Calculated properties

Crystal & Symmetry & Case & Functional & Work function [eV] \\
\hline
CaBe2Ge2-type LaPt$_{2}$Ge$_{2}$ & - & (001) surface plane, terminated by Ge over 2 Pt & r2SCAN meta-GGA & 4.58 \\
hexagonal YAu$_{2}$Ga & No. 194 & (0001) surface plane, terminated by half a layer of Au over Y & r2SCAN meta-GGA & 3.66 \\
SrCaPd2Zn & Imm2 & (011) surface, ending in Ca over Pd & r2SCAN meta-GGA & 3.02 \\
B2 MnZn & - & (100) surface plane, terminated by Zn over Mn & r2SCAN meta-GGA & 4.08 \\
Li9Al4Sn5 & P-3m1 & (10-11) surface, ending in half a plane of Li over Sn & r2SCAN meta-GGA & 3.74 \\
tetragonal Pu$_{2}$Pt$_{2}$In & No. 127 & (110) surface plane, terminated by half a layer of Pu over 2 In & r2SCAN meta-GGA & 3.26 \\
tetragonal Nb$_{21}$S$_{8}$ & No. 87 & (110) surface plane, terminated by Nb over S & r2SCAN meta-GGA & 4.36 \\
tetragonal La$_{2}$Pd$_{4}$Pt$_{2}$B & No. 139 & (001) surface plane, terminated by La$_{2}$Pt$_{2}$ over Pd$_{4}$B & r2SCAN meta-GGA & 3.17 \\